DFT-LDA run on Sn3Si7 (R3m) finished: elastic constant C44 = 45.02 GPa, Poisson's ratio (Hill average) = 0.228, Vickers hardness (empirical estimate) = 7.596 GPa, longitudinal speed of sound in a polycrystal = 6.013 km/s, transverse speed of sound in a polycrystal = 3.570 km/s, elastic Debye temperature = 412.4 K